Simulation summary

r²SCAN+rVV10 run on (0001)-oriented t-tellurium surface, d_slab = 9.9 Å finished: vacuum work function = 4.73 eV; vs expt.: Te (P3121): work function = 4.73 eV (approximate, photoelectric threshold)
PBEsol run on (1 0 0)-oriented CrCS surface (Pmn2_1), d_slab = 5.8 Å finished: average nearest-neighbour interatomic distance = 1.795 Å, minimum atomic pair distance r_min = 1.703 Å
PBEsol run on (0 0 1)-oriented α-Sr2VO4 surface (I4/mmm), d_slab = 12.6 Å finished: DOS within ~0.2 eV of E_F = 0.368 states/eV per atom, spin polarization P close to the Fermi level = 84.17 %, largest local spin magnetic moment μ_spin = 0.644 μ_B
PET-OMat-S (machine-learned potential) run on MgZn2 (Cmcm) finished: E_form = -0.06 eV/atom; vs expt.: MgZn2 (MgZn2 type (C14), P63/mmc): formation enthalpy = -32.7 kJ/mol (298 K)
PBE run on FePd (R-3m) finished: lattice parameter a = 2.720 Å, length of lattice vector c = 13.04 Å, density = 9.681 g/cm3, average nearest-neighbour interatomic distance = 2.681 Å, minimum atomic pair distance r_min = 2.681 Å
r2SCAN run on Sc2ZnGeO6 (R3) finished: computed largest gap near E_F = 3.888 eV, computed energy of the lowest unoccupied state relative to the highest occupied state = 3.888 eV
PBEsol run on MgSiAs2 (R-3m), neutral Mg vacancy, 52-atom cell, from the pure elements finished: formation enthalpy = 1.58 eV
r2SCAN run on FeCo5 (P-6m2) finished: DOS within ~0.4 eV of E_F = 0.820 states/eV per atom, spin polarization P close to the Fermi level = -71.49 %, largest local spin magnetic moment μ_spin = 2.902 μ_B
PBEsol run on (1 1 1)-oriented fcc copper surface, d_slab = 16.5 Å finished: vacuum work function = 4.94 eV; vs expt.: work function = 4.85 eV ((111) face)
MACE-MPA-0 (machine-learned potential) run on ordered Ge0.75Si0.25O2 (C2/m), neutral Ge vacancy (site 2 of 2), supercell size: 36 atoms, reference: pure elements finished: formation enthalpy = 10.46 eV
HSE06@PBE run on (1 0 0)-oriented In2AlAs3 surface (I-4m2), d_slab = 4.3 Å finished: computed minimum direct band gap = 2.194 eV
PET-MAD-S 1.6 (machine-learned potential) run on ordered Hf0.5Ti0.5C (P4/mmm) finished: elastic constant C44 = 160.0 GPa, polycrystalline Poisson's ratio ν (Hill average) = 0.186, polycrystalline P-wave velocity = 7.093 km s⁻¹, speed of sound (shear waves, polycrystal) = 4.406 km s⁻¹, Θ_D (elastic) = 641.9 K